{"compound": "single Co adatom on the Cu_0.75In_0.25 top layer of Cu(111)", "method": "r2SCAN+rVV10", "remark": "not checked against measurements; the added element's arrangement is assumed", "lowest hopping diffusion barrier [eV]": 0.551}
{"compound": "single ruthenium adatom on ruthenium (0001) with manganese on a quarter of the top-layer lattice sites", "method": "RPBE", "remark": "not checked against measurements; the added element's arrangement is assumed", "lowest hopping diffusion barrier [eV]": 0.749}